First-principles data

a-SiO2 with 4.1 OH/nm², etch step (*O)2SiF(OH) + HCl(g) → (*O)2SiClF + H2O(g) (HCl replacing OH), Si site, starting bonds (Å): F 1.59, O 1.59, O 1.61, O 1.63, cell 1.45 nm²; ωB97M-V//r2SCAN+rVV10 with a CCSD(T) cluster correction (remark: not checked against measurements; one patch of a glass that a learned potential made; one site of one small amorphous model; the reference surface relaxed to a lower form; the surface is metastable, as it has a lower form); adsorption energy before reaction (negative if bound) -0.41 eV
hydroxylated monoclinic HfO2(-111) surface (2.3 terminal OH/nm², 2.3 bridging OH/nm²), surface O atom (bonded to 2 H and Hf; donating an H bond to Cl; 0.4 Å above the adsorbate-free surface's top heavy atom) beside intact adsorbed NbCl5, 0.76 nm⁻² coverage; PBEsol ΔSCF on r2SCAN+rVV10 geometries (remark: its lab check passed, but had no case like this; a bond of the surface opens); O 1s binding energy (referenced to the vacuum level of the adsorbate-free surface, calibrated to one measured line) 538.73 eV; ΔBE(O 1s) vs. the substrate peak 3.38 eV